Calculated properties

Within r2SCAN, ScTi₅In₂ (Amm2) is found to have a states at the Fermi level per eV per atom of its element (Sc 3d) of 0.66, a states at the Fermi level per eV per atom of its element (Ti 3d) of 0.70, a states at the Fermi level per eV per atom of its element (In 5s) of 0.006 and a states at the Fermi level per eV per atom of its element (In 5p) of 0.15.

Y₆Rh₂AuTe₃ (C2/m) was studied in r²SCAN+rVV10, where its states at the Fermi level per eV per atom of its element (Y 4d) equals 0.65, its states at the Fermi level per eV per atom of its element (Rh 4d) equals 0.098, its states at the Fermi level per eV per atom of its element (Au 5d) equals 0.021, its states at the Fermi level per eV per atom of its element (Te 5s) equals 0.014 and its states at the Fermi level per eV per atom of its element (Te 5p) equals 0.11.

MnNbPdSe₄ (Cm) was studied in r2SCAN, where its states at the Fermi level per eV per atom of its element (Mn 3d) equals 0.23, its states at the Fermi level per eV per atom of its element (Pd 4d) equals 0.64, its states at the Fermi level per eV per atom of its element (Nb 4d) equals 0.85 and its states at the Fermi level per eV per atom of its element (Se 4p) equals 0.35.

BaMg₇Zn₅ (Imm2) was studied in r2SCAN, where its states at the Fermi level per eV per atom of its element (Ba 5d) equals 1.04 and its states at the Fermi level per eV per atom of its element (Zn 3d) equals 0.005.

TaPd2Au6 (C2/m) was studied in r2SCAN, where its states at the Fermi level per eV per atom of its element (Ta 5d) equals 1.70, its states at the Fermi level per eV per atom of its element (Pd 4d) equals 0.45 and its states at the Fermi level per eV per atom of its element (Au 5d) equals 0.15.

UCrC₂ (Pnma) was studied in r2SCAN, where its states at the Fermi level per eV per atom of its element (U 6d) equals 0.11, its states at the Fermi level per eV per atom of its element (U 5f) equals 1.04, its states at the Fermi level per eV per atom of its element (Cr 3d) equals 0.42 and its states at the Fermi level per eV per atom of its element (C 2p) equals 0.043.

Within r2SCAN, Y8C3OSe4 (R-3m) is found to have a states at the Fermi level per eV per atom of its element (Y 4d) of 0.44, a states at the Fermi level per eV per atom of its element (C 2p) of 0.066, a states at the Fermi level per eV per atom of its element (O 2p) of 0.031 and a states at the Fermi level per eV per atom of its element (Se 4p) of 0.056.

Within r2SCAN, La₂AgAl₃ (Fmmm) is found to have a states at the Fermi level per eV per atom of its element (La 5d) of 1.27, a states at the Fermi level per eV per atom of its element (La 4f) of 0.077, a states at the Fermi level per eV per atom of its element (Ag 4d) of 0.089 and a states at the Fermi level per eV per atom of its element (Al 3p) of 0.50.

ZrCoNi₂ (P4/mmm) was studied in r2SCAN, where its states at the Fermi level per eV per atom of its element (Zr 4d) equals 0.12, its states at the Fermi level per eV per atom of its element (Co 3d) equals 0.95 and its states at the Fermi level per eV per atom of its element (Ni 3d) equals 0.54.

Ca₂MgRuO₆ (C2/m) was studied in r2SCAN, where its states at the Fermi level per eV per atom of its element (Ca 3d) equals 0.060, its states at the Fermi level per eV per atom of its element (Ru 4d) equals 1.55 and its states at the Fermi level per eV per atom of its element (O 2p) equals 0.40.

Ca₇Sn₆ (Pnma) was studied in r2SCAN, where its states at the Fermi level per eV per atom of its element (Ca 3d) equals 0.35, its states at the Fermi level per eV per atom of its element (Sn 5s) equals 0.011 and its states at the Fermi level per eV per atom of its element (Sn 5p) equals 0.61.

Pd2ZrSe3 (P21/m) was studied in r²SCAN+rVV10, where its states at the Fermi level per eV per atom of its element (Pd 4d) equals 0.73, its states at the Fermi level per eV per atom of its element (Zr 4d) equals 0.33 and its states at the Fermi level per eV per atom of its element (Se 4p) equals 0.62.

CoAuSb₆ (C2/m) was studied in r²SCAN+rVV10, where its states at the Fermi level per eV per atom of its element (Co 3d) equals 0.94, its states at the Fermi level per eV per atom of its element (Au 5d) equals 0.26, its states at the Fermi level per eV per atom of its element (Sb 5s) equals 0.089 and its states at the Fermi level per eV per atom of its element (Sb 5p) equals 0.38.

Within r²SCAN+rVV10, La₄AuBr₅ (C2/m) is found to have a states at the Fermi level per eV per atom of its element (La 5d) of 0.84, a states at the Fermi level per eV per atom of its element (La 4f) of 0.099, a states at the Fermi level per eV per atom of its element (Au 5d) of 0.10 and a states at the Fermi level per eV per atom of its element (Br 4p) of 0.037.

Within r2SCAN, Hf₂Ti₃As₂ (C2/m) is found to have a states at the Fermi level per eV per atom of its element (Hf 5d) of 0.55, a states at the Fermi level per eV per atom of its element (Ti 3d) of 0.99, a states at the Fermi level per eV per atom of its element (As 4s) of 0.008 and a states at the Fermi level per eV per atom of its element (As 4p) of 0.062.

Mg2Co3P (P63/mmc) was studied in r2SCAN, where its states at the Fermi level per eV per atom of its element (Co 3d) equals 0.49 and its states at the Fermi level per eV per atom of its element (P 3p) equals 0.20.